Computed values

## NaP2 in #12, 600 K
DFT-r2SCAN results
50% thermal conductivity accumulation frequency: 82 cm^-1
90% thermal conductivity accumulation frequency: 441 cm^-1

## Ca3NiMnO6 in R-3c, at 300 K
r2SCAN+U results
50% thermal conductivity accumulation frequency: 79 cm^-1
90% thermal conductivity accumulation frequency: 237 cm^-1

## Bi2MgF12 in #2, 300 K
r2SCAN+rVV10 results
50% thermal conductivity accumulation frequency: 36 cm^-1
90% thermal conductivity accumulation frequency: 166 cm^-1

## HgCdS2 in #160, 300 K
r2SCAN+rVV10 results
50% thermal conductivity accumulation frequency: 47 cm^-1
90% thermal conductivity accumulation frequency: 116 cm^-1

## PrBi2O4Cl in #123, 300 K
DFT-r2SCAN results
50% thermal conductivity accumulation frequency: 60 cm^-1
90% thermal conductivity accumulation frequency: 285 cm^-1

## IrSiTe in #14, 600 K
DFT-r2SCAN results
50% thermal conductivity accumulation frequency: 69 cm^-1
90% thermal conductivity accumulation frequency: 115 cm^-1

## DyCl3 in Cmcm, at 300 K
r2SCAN+rVV10 results
50% thermal conductivity accumulation frequency: 43 cm^-1
90% thermal conductivity accumulation frequency: 123 cm^-1

## Ba2YOsO6 in Fm-3m, at 600 K
DFT-r2SCAN results
50% thermal conductivity accumulation frequency: 81 cm^-1
90% thermal conductivity accumulation frequency: 239 cm^-1

## γ-BaP2O6, 300 K
DFT-r2SCAN results
50% thermal conductivity accumulation frequency: 56 cm^-1
90% thermal conductivity accumulation frequency: 501 cm^-1

## Zr3Ni3Sb4 in #220, 600 K
DFT-r2SCAN results
50% thermal conductivity accumulation frequency: 56 cm^-1
90% thermal conductivity accumulation frequency: 126 cm^-1

## PbZrO4 in #109, 600 K
DFT-r2SCAN results
50% thermal conductivity accumulation frequency: 65 cm^-1
90% thermal conductivity accumulation frequency: 186 cm^-1

## Mg4B6O12S in #217, 600 K
DFT-r2SCAN results
50% thermal conductivity accumulation frequency: 86 cm^-1
90% thermal conductivity accumulation frequency: 451 cm^-1

## Cu2Al2Se3S in #5, 300 K
DFT-r2SCAN results
50% thermal conductivity accumulation frequency: 32 cm^-1
90% thermal conductivity accumulation frequency: 59 cm^-1

## LaY7O12 in #15, 600 K
DFT-r2SCAN results
50% thermal conductivity accumulation frequency: 53 cm^-1
90% thermal conductivity accumulation frequency: 154 cm^-1

## Hf3Ni3As4 in #220, 600 K
DFT-r2SCAN results
50% thermal conductivity accumulation frequency: 37 cm^-1
90% thermal conductivity accumulation frequency: 123 cm^-1

## stibioclaudetite (SbAsO3) in P21/c, at 300 K
r2SCAN+rVV10 results
50% thermal conductivity accumulation frequency: 46 cm^-1
90% thermal conductivity accumulation frequency: 190 cm^-1